crystal	space group	system	method	remark	result	experimental value
Ti2Ta2S5Se3	#6	-	PBE+D3(BJ)	-	crystallographic density Dx 6.035 g cm⁻³; avg. NN distance rNN 2.466 Å; unit cell dimension a 5.816 Å; lattice constant b 3.345 Å; unit-cell edge length c 12.09 Å; lattice angle β of the conventional cell 91.14 deg	-
ZnCdSi2O6	#146	-	DFT (PBEsol)	-	crystallographic density Dx 5.609 g cm⁻³; avg. NN distance rNN 1.839 Å; unit cell dimension a 4.832 Å; unit-cell edge length c 14.49 Å; ⟨d⟩ from the Si site to its 6 NNs 1.804 Å	-
Ni2MnO3	#164	-	DFT (PBE)	-	crystallographic density Dx 6.246 g cm⁻³; avg. NN distance rNN 2.119 Å; unit cell dimension a 3.058 Å; unit-cell edge length c 7.231 Å; ⟨d⟩ from the Mn site to its 6 NNs 2.126 Å	-
Cu4S3Se	P3m1	-	DFT (PBE)	-	crystallographic density Dx 4.781 g cm⁻³; avg. NN distance rNN 2.273 Å; unit cell dimension a 3.732 Å; unit-cell edge length c 24.72 Å; ⟨d⟩ from the Cu site to its 4 NNs 2.299 Å	-
CdHgSeTe	#17	-	r2SCAN meta-GGA	-	crystallographic density Dx 6.686 g cm⁻³; avg. NN distance rNN 2.719 Å	-
AlPO4	#82	-	DFT (PBEsol)	-	crystallographic density Dx 2.141 g cm⁻³; unit cell dimension a 5.050 Å; unit-cell edge length c 7.417 Å; ⟨d⟩ from the P site to its 4 NNs 1.533 Å	AlPO4 (phase not stated): density = 2.57 g/cm³ (single crystal)
Al2In6N7Sb	#8	-	DFT (PBE)	-	crystallographic density Dx 6.059 g cm⁻³; avg. NN distance rNN 2.111 Å; unit cell dimension a 25.03 Å; lattice constant b 3.477 Å; unit-cell edge length c 6.252 Å; lattice angle β of the conventional cell 104.1 deg	-
PdZrS4	#10	-	rev-vdW-DF2	-	crystallographic density Dx 4.489 g cm⁻³; avg. NN distance rNN 2.461 Å; unit cell dimension a 5.641 Å; lattice constant b 3.620 Å; unit-cell edge length c 5.908 Å; lattice angle β of the conventional cell 92.31 deg	-
AlGa2YN4	#6	-	DFT (PBE)	-	crystallographic density Dx 4.975 g cm⁻³; avg. NN distance rNN 1.959 Å; unit cell dimension a 5.839 Å; lattice constant b 3.337 Å; unit-cell edge length c 10.67 Å; lattice angle β of the conventional cell 90.64 deg	-
Al3In2NAs4	#8	-	r2SCAN meta-GGA	-	crystallographic density Dx 4.705 g cm⁻³; avg. NN distance rNN 2.289 Å; unit cell dimension a 20.53 Å; lattice constant b 3.983 Å; unit-cell edge length c 5.583 Å; lattice angle β of the conventional cell 105.1 deg	-
Zr3Si3N8	#44	-	DFT (PBE)	-	crystallographic density Dx 4.676 g cm⁻³; avg. NN distance rNN 1.809 Å; unit cell dimension a 6.379 Å; lattice constant b 6.953 Å; unit-cell edge length c 7.526 Å; avg. 1NN shell distance (Zr site) 2.215 Å	-
TiSeTe	#187	-	rev-vdW-DF2	-	crystallographic density Dx 5.775 g cm⁻³; avg. NN distance rNN 2.685 Å; unit cell dimension a 3.581 Å; unit-cell edge length c 13.17 Å; ⟨d⟩ from the Ti site to its 6 NNs 2.685 Å	TiSeTe (CdI2 type, P-3m1): density = 5.79 g/cm³ (X-ray diffraction)
VWS2Se2	#156	-	PBE+D3(BJ)	-	crystallographic density Dx 6.931 g cm⁻³; avg. NN distance rNN 2.417 Å; unit cell dimension a 3.214 Å; unit-cell edge length c 12.24 Å; ⟨d⟩ from the V site to its 6 NNs 2.409 Å	-
Bi4Sr3	#43	-	DFT (PBEsol)	-	crystallographic density Dx 7.371 g cm⁻³; avg. NN distance rNN 3.246 Å; unit cell dimension a 16.15 Å; lattice constant b 19.24 Å; unit-cell edge length c 6.372 Å; avg. 1NN shell distance (Bi site) 3.122 Å	-
MgKH3	#221	ε_biax = +1.5% in the (001) plane	DFT (PBEsol)	-	crystallographic density Dx 1.725 g cm⁻³; avg. NN distance rNN 2.157 Å; shortest H–X distance (X in the first shell) 1.970 Å; maximum first-shell H–neighbour separation r_max 2.014 Å; lattice strain Δd/d0 of the (001) planes -0.751 %	-
Cu2AgAl	#164	-	DFT (PBEsol)	-	crystallographic density Dx 7.917 g cm⁻³; avg. NN distance rNN 2.587 Å; unit cell dimension a 2.754 Å; unit-cell edge length c 8.367 Å; ⟨d⟩ from the Al site to its 12 NNs 2.649 Å	-
TiNbBa2O6	#123	-	DFT (PBEsol)	-	crystallographic density Dx 6.512 g cm⁻³; avg. NN distance rNN 2.166 Å; unit cell dimension a 4.027 Å; unit-cell edge length c 8.043 Å; ⟨d⟩ from the Nb site to its 6 NNs 2.014 Å	-
CrMnB4	Pmmm	-	DFT (PBEsol)	not the ground state	crystallographic density Dx 5.652 g cm⁻³; avg. NN distance rNN 1.888 Å; unit cell dimension a 2.877 Å; lattice constant b 2.969 Å; unit-cell edge length c 5.165 Å; ⟨d⟩ from the Cr site to its 12 NNs 2.244 Å	-
Mo2NbHf	#10	-	DFT (PBEsol)	-	crystallographic density Dx 11.34 g cm⁻³; avg. NN distance rNN 2.737 Å; unit cell dimension a 2.885 Å; lattice constant b 4.432 Å; unit-cell edge length c 5.381 Å; lattice angle β of the conventional cell 99.42 deg	-
Ti3WO8	#65	-	DFT (PBE)	-	crystallographic density Dx 5.752 g cm⁻³; avg. NN distance rNN 1.965 Å; unit cell dimension a 6.604 Å; lattice constant b 6.726 Å; unit-cell edge length c 5.920 Å; ⟨d⟩ from the Ti site to its 6 NNs 2.002 Å	-
Nb2LiKO6	#146	-	DFT (PBE)	-	crystallographic density Dx 4.169 g cm⁻³; avg. NN distance rNN 1.984 Å; unit cell dimension a 5.642 Å; unit-cell edge length c 14.21 Å; ⟨d⟩ from the K site to its 6 NNs 2.769 Å	-
SnEuO2Cl2	#99	-	DFT (PBEsol)	-	crystallographic density Dx 6.044 g cm⁻³; avg. NN distance rNN 2.463 Å; unit cell dimension a 3.793 Å; unit-cell edge length c 7.136 Å; ⟨d⟩ from the Sn site to its 4 NNs 2.136 Å	-
AgLiO	#111	-	DFT (PBE)	-	crystallographic density Dx 4.826 g cm⁻³; avg. NN distance rNN 1.926 Å; unit cell dimension a 4.480 Å; unit-cell edge length c 8.972 Å; ⟨d⟩ from the Li site to its 2 NNs 1.822 Å	-
Na2Se	#194	-	DFT (PBE)	-	crystallographic density Dx 2.947 g cm⁻³; avg. NN distance rNN 2.974 Å; unit cell dimension a 4.875 Å; unit-cell edge length c 6.844 Å; ⟨d⟩ from the Se site to its 3 NNs 2.814 Å	Na2Se (CaF2 type, Fm-3m): density = 2.58 g/cm³
Au2Ti	#139	-	DFT (PBEsol)	-	crystallographic density Dx 14.89 g cm⁻³; avg. NN distance rNN 2.788 Å; unit cell dimension a 3.413 Å; unit-cell edge length c 8.457 Å; ⟨d⟩ from the Ti site to its 10 NNs 2.797 Å	a = 3.419, c = 8.514 Å (C11b)
Be2KBO3F2	#155	under 15 GPa pressure	DFT (PBEsol)	-	crystallographic density Dx 3.364 g cm⁻³; avg. NN distance rNN 1.556 Å; shortest F–X distance (X in the first shell) 1.495 Å; maximum first-shell F–neighbour separation r_max 1.495 Å; change in cell volume -28.75 %	Be2KBO3F2 (R32) at ambient pressure: density = 2.4 g/cm³ (single crystal)
Al3PAsSb	#8	-	DFT (PBE)	-	crystallographic density Dx 3.480 g cm⁻³; avg. NN distance rNN 2.456 Å; unit cell dimension a 13.63 Å; lattice constant b 4.110 Å; unit-cell edge length c 5.811 Å; lattice angle β of the conventional cell 115.2 deg	-
TiZrC2	#10	-	DFT (PBEsol)	-	crystallographic density Dx 5.813 g cm⁻³; avg. NN distance rNN 2.181 Å; unit cell dimension a 2.896 Å; lattice constant b 2.978 Å; unit-cell edge length c 5.465 Å; lattice angle β of the conventional cell 98.71 deg	-
LiKO2	#194	-	DFT (PBEsol)	-	crystallographic density Dx 2.454 g cm⁻³; avg. NN distance rNN 2.036 Å; unit cell dimension a 4.103 Å; unit-cell edge length c 7.244 Å; avg. 1NN shell distance (O site) 1.533 Å	-
SbGa2AlN4	Pm	-	DFT (PBEsol)	-	crystallographic density Dx 5.751 g cm⁻³; avg. NN distance rNN 1.945 Å; unit cell dimension a 5.485 Å; lattice constant b 3.177 Å; unit-cell edge length c 5.721 Å; lattice angle β of the conventional cell 94.43 deg	-
NbHfO4	#123	-	DFT (PBE)	-	crystallographic density Dx 8.706 g cm⁻³; avg. NN distance rNN 2.176 Å; unit cell dimension a 3.573 Å; unit-cell edge length c 5.010 Å; ⟨d⟩ from the Nb site to its 8 NNs 2.173 Å	-
MoTiPb2O6	#87	-	DFT (PBEsol)	-	crystallographic density Dx 8.839 g cm⁻³; avg. NN distance rNN 2.122 Å; unit cell dimension a 5.577 Å; unit-cell edge length c 7.903 Å; ⟨d⟩ from the Pb site to its 12 NNs 2.791 Å	-